Crystal  Symmetry  Case  Theory  Remark  Result
hexagonal CoPtCu6  No. 187  -  PBEsol+SOC  -  average DOS within approximately ±0.2 eV of the Fermi level 0.884 states/eV per atom; maximum site-projected spin moment 1.495 Bohr magnetons; largest orbital moment magnitude on any atom 0.151 Bohr magnetons
trigonal Y2ZrC3  No. 164  on the lattice of Y2ZrN3  LAK  -  average DOS within approximately ±0.2 eV of the Fermi level 0.549 states/eV per atom
hexagonal Ta3Ir3Ge2Si  No. 189  -  r²SCAN-L  doubtful: the average over energy may be far from the value at the Fermi level itself, and can even change the other way  average DOS within approximately ±0.2 eV of the Fermi level 0.822 states/eV per atom
tetragonal SnSi4CGe4  No. 119  -  GFN1-xTB (tight binding)  -  average DOS within approximately ±0.2 eV of the Fermi level 0.047 states/eV per atom